Calculated properties

r2SCAN+rVV10 predicts that monoclinic Br₆KTl₅ (C2/m, #12) has an energy separation ΔE to the next valence band of 0.21 eV.
r²SCAN predicts that trigonal CaH₈MgZn₂ (P-3, #147) has an energy separation ΔE to the next valence band of 0.58 eV.
r2SCAN+rVV10 predicts that tetragonal Cs₂LiNaTe₂ (P-4m2, #115) has an energy separation ΔE to the next valence band of 0.00 eV.
r²SCAN predicts that monoclinic dithulium trisulfide (P2₁/m, #11) has an energy separation ΔE to the next valence band of 0.36 eV.
r²SCAN predicts that orthorhombic sodium azanide has an energy separation ΔE to the next valence band of 0.08 eV.
r²SCAN predicts that tetragonal Ba₃O₇Zr₂ (I4/mmm, #139) has an energy separation ΔE to the next valence band of 0.00 eV.
r²SCAN gives Ba2B2O5 (P-1) an energy separation ΔE to the next valence band of 0.01 eV.
r²SCAN gives monoclinic AuKP₂ (C2/c, #15) an energy separation ΔE to the next valence band of 0.74 eV.
r²SCAN gives cubic AgLiTe (F-43m, #216) an energy separation ΔE to the next valence band of 0.00 eV.
r2SCAN+rVV10 predicts that monoclinic Cl₂CsGeI (Cm, #8) has an energy separation ΔE to the next valence band of 1.93 eV.
r²SCAN predicts that triclinic Cs₂O₈PdS₂ (P-1, #2) has an energy separation ΔE to the next valence band of 0.04 eV.
r2SCAN+rVV10 predicts that tetragonal CsGeI₄Tl (I4mm, #107) has an energy separation ΔE to the next valence band of 1.16 eV.
r²SCAN gives tetragonal AsNaZn (P4/nmm, #129) an energy separation ΔE to the next valence band of 0.00 eV.
r2SCAN+rVV10 gives rhombohedral Cl₆GeNa₂Pb (R3, #146) an energy separation ΔE to the next valence band of 0.85 eV.
r²SCAN gives Ag2SnGeS4 (Pmn21) an energy separation ΔE to the next valence band of 0.00 eV.
r2SCAN+rVV10 gives tetragonal ordered Ba₀.₅Ca₀.₅Te₂ (P4/nbm, #125) an energy separation ΔE to the next valence band of 0.36 eV.
r²SCAN predicts that YIrZn4 (F-43m) has an energy separation ΔE to the next valence band of 1.50 eV.
r2SCAN+rVV10 predicts that MgCd7Te8 (F-43m) has an energy separation ΔE to the next valence band of 0.00 eV.
r²SCAN gives SrBiO(BO3) (P21/c) an energy separation ΔE to the next valence band of 0.00 eV.
r²SCAN predicts that Na2Ti6O13 (C2/m) has an energy separation ΔE to the next valence band of 0.00 eV.
r²SCAN gives RbKGa2H8 (R-3) an energy separation ΔE to the next valence band of 0.00 eV.
r2SCAN+rVV10 gives monoclinic Ba₆Br₃HSi₂ (C2/m, #12) an energy separation ΔE to the next valence band of 0.23 eV.
r2SCAN+rVV10 gives monoclinic C₉H₁₆N₂O₇S (P2₁, #4) an energy separation ΔE to the next valence band of 0.00 eV.
r²SCAN predicts that monoclinic BiNaO₃Sr (P2₁/m, #11) has an energy separation ΔE to the next valence band of 0.10 eV.
r2SCAN+rVV10 predicts that tetragonal Br₂CdF₂K₂ (I4/mmm, #139) has an energy separation ΔE to the next valence band of 0.00 eV.
r2SCAN+rVV10 predicts that Cs2KScSb2 (Ibam) has an energy separation ΔE to the next valence band of 0.38 eV.
r²SCAN gives monoclinic MgS₇Y₄ (Cm, #8) an energy separation ΔE to the next valence band of 0.30 eV.
r2SCAN+rVV10 predicts that rhombohedral Ho₃PrRb₄Se₈ (R-3m, #166) has an energy separation ΔE to the next valence band of 0.00 eV.
r²SCAN predicts that Na3Li(CO3)2 (C2/m) has an energy separation ΔE to the next valence band of 0.09 eV.
r2SCAN+rVV10 gives cubic GeI₈Na₆ (Fm-3m, #225) an energy separation ΔE to the next valence band of 0.58 eV.
r²SCAN predicts that K2ZnP2O7 (P42/mnm) has an energy separation ΔE to the next valence band of 0.00 eV.
r²SCAN gives trigonal BaO₉Si₄ (P321, #150) an energy separation ΔE to the next valence band of 0.00 eV.